Simulation summary

r²SCAN molecular dynamics predicts that the recoil ejection of AlO from the surface of clean Al(111) surface after addition of 3.6 O/nm² (AlO incl. shared ligands, outward surface-normal recoil of 12.33 eV (one trajectory), 6 Al-Al, 1 Al-O, 2 O-Al surface bonds, Al 0.61 Å below the top atom, 0.83 nm² cell, 0 K) has a mag. moment on the AlO (atomic spheres, 63.91 fs) of 0.00 μB, a mag. moment on the AlO (atomic spheres, 77.68 fs) of 0.00 μB, a mag. moment on the AlO (atomic spheres, 93.59 fs) of 0.20 μB, a mag. moment on the AlO (atomic spheres, 112.84 fs) of 0.29 μB, a mag. moment on the AlO (atomic spheres, 133.06 fs) of 0.37 μB and a mag. moment on the AlO (atomic spheres, 152.97 fs) of 0.38 μB.